Computed values

K$_{3}$BS$_{3}$ [P2$_{1}$/c, monoclinic], neutral missing S atom, Wyckoff 4e, x = 0.35, y = 0.19, z = 0.9, sulfur-rich growth conditions by r2SCAN+rVV10 → E$_{form}$ 4.21 eV
YWB4 [Pbam], neutral B vacancy, site 4h at 0.11 0.55 0.5, B-rich by r2SCAN meta-GGA → E$_{form}$ 2.87 eV
MgCuAl2 [Cmcm], neutral Al vacancy, Al-rich by r2SCAN meta-GGA → E$_{form}$ 1.63 eV
cubic Mg$_{2}$Sn, neutral missing Mg atom, Mg-rich regime by r2SCAN meta-GGA → E$_{form}$ 1.01 eV
BaLa2ZnS5 [I4/mcm], neutral Zn vacancy, Zn-rich by r2SCAN meta-GGA → E$_{form}$ 3.15 eV
ScAu [Pm-3m], neutral Sc vacancy, Sc-rich by r2SCAN meta-GGA → E$_{form}$ 1.80 eV
Ba$_{4}$HfTi$_{3}$O$_{12}$ [I4mm, tetragonal], neutral missing Hf atom, Hf-rich regime by r2SCAN meta-GGA (remark: Another defect let the crystal relax to a form that is 4 meV per atom lower, so the crystal is unstable at 0 K) → E$_{form}$ 14.88 eV
perovskite GdGaO$_{3}$, neutral missing Gd atom, Gd-rich regime by r2SCAN meta-GGA → E$_{form}$ 13.35 eV